At the HISS level, Na9Ag3Sb4O16 (space group P2) shows a calculated band gap of 2.96 eV. According to r2SCAN meta-GGA, CsKNaUCl6 (space group F-43m) has a calculated band gap of 1.49 eV. According to HSE12+SOC, the (110) surface of ZrW2MoN2 (space group P4mm) (8.5 Å film) has a calculated band gap of 0.00 eV. At the HSE06 hybrid DFT level, the (100) surface of Hf2CuGe2 (space group C2/m) (8.9 Å film) shows a calculated band gap of 0.00 eV.